First-principles data

With PBEsol on HSE06 geometries, we obtain for a vacancy of Al in alpha-Al2O3 (R-3c) (charge +3, spin 2, about C1 symmetry, nucleus: Al with 6 O at 1.82 to 1.94 Å, 1.9 Å from the atom with the most spin) (remark: a lower, rearranged state exists; the state is in doubt; the ground state is unsure) a ²⁷Al nuclear quadrupole coupling constant (NQCC) of -2.86 MHz and a local spin population from Voronoi analysis of -0.006 electrons.